Calculated properties

compound & system & functional & remark & free energy of reaction ΔGr (T = 25 °C) [kJ/mol] \\
\hline
aqueous-phase reaction between HCl and AlCl2(NH2)(H2O) forming NH3 and AlCl3(H2O) & non-ionized species at 1 mol·L⁻¹ in pure water, solvent not modeled explicitly & r2SCAN-D4/SMD//B3LYP-D4 & checked against only a few measurements & 8.9 \\
aq. reaction forming SiF4 plus Hf(OH)4 from HF plus SiF3(OHf(OH)3) & non-ionized species at 1 mol·L⁻¹ in pure water, solvent not modeled explicitly & LC-ωPBE-D3(BJ)/SMD//B3LYP-D4 & checked against only a few measurements; the continuum hydrates HF too weakly & 21.0 \\
the aqueous reaction HCl + Sn(OH)3(NHSnF3) → SnF3Cl + Sn(OH)3(NH2) & undissociated molecules at 1 mol/L in pure water, no explicit solvent & r2SCAN-D4/SMD//B3LYP-D4 & checked against only a few measurements & -51.1 \\
aqueous-phase reaction between HF and SiF3(SiF3) forming SiHF3 and SiF4 & non-ionized species at 1 mol·L⁻¹ in pure water, solvent not modeled explicitly & LC-ωPBE-D3(BJ)/SMD//B3LYP-D4 & checked against only a few measurements; the continuum hydrates HF too weakly & -150.9 \\
the aqueous reaction H3PO4 + SiF(OH)2(CH2SiH3) → SiH3(CH3) + SiF(OH)2(OP(O)(OH)2) & undissociated molecules at 1 mol/L in pure water, no explicit solvent & DLPNO-CCSD(T)/CBS//B3LYP-D4 plus ωB97M-V/SMD solvation & checked against only a few measurements & -80.3 \\
aqueous-phase reaction between Si(NH2)(SiH3)2(NHSiH3) and H3PO4 giving Si(NH2)(SiH3)2(OP(O)(OH)2) and SiH3(NH2) & non-ionized species at 1 mol·L⁻¹ in pure water, solvent not modeled explicitly & LC-ωPBE-D3(BJ)/SMD//B3LYP-D4 & checked against only a few measurements & -45.6 \\
aqueous-phase reaction between Br2 and Se(GeH3)(GeH2OH) forming SeBr(GeH3) and GeH2Br(OH) & non-ionized species at 1 mol·L⁻¹ in pure water, solvent not modeled explicitly & r2SCAN-D4/SMD//B3LYP-D4 & checked against only a few measurements & -100.6 \\
aqueous exchange reaction with reactants H3PO4 + SiF3(OAl(OH)2(H2O)) and products SiF3(OP(O)(OH)2) + Al(OH)3(H2O) & non-ionized species at 1 mol·L⁻¹ in pure water, solvent not modeled explicitly & r2SCAN-D4/SMD//B3LYP-D4 & checked against only a few measurements & 52.1 \\
aqueous-phase reaction between HF and Ge(OH)2(GeH3)(OGeH3) forming GeH3(OH) and GeF(OH)2(GeH3) & non-ionized species at 1 mol·L⁻¹ in pure water, solvent not modeled explicitly & ωB97M-V/C-PCM//B3LYP-D4 & checked against only a few measurements & -30.1 \\
aqueous-phase reaction between HCl and Ge(OH)(GeH3)2(OGeH3) forming GeH3(OH) and GeCl(OH)(GeH3)2 & non-ionized species at 1 mol·L⁻¹ in pure water, solvent not modeled explicitly & ωB97M-V/C-PCM//B3LYP-D4 & checked against only a few measurements & -45.6 \\
aqueous-phase reaction between NH2OH and Si(SiH3)4 forming Si(ONH2)(SiH3)3 and SiH4 & non-ionized species at 1 mol·L⁻¹ in pure water, solvent not modeled explicitly & DLPNO-CCSD(T)/CBS//B3LYP-D4 plus ωB97M-V/SMD solvation & checked against only a few measurements & -37.4 \\
the aqueous reaction S(O)2(OH)(OOH) + SiH(SiH3)(OSiH3)2 → H2SO4 + SiH(OSiH3)3 & undissociated molecules at 1 mol/L in pure water, no explicit solvent & ωB97M-V/C-PCM//B3LYP-D4 & checked against only a few measurements & -575.1 \\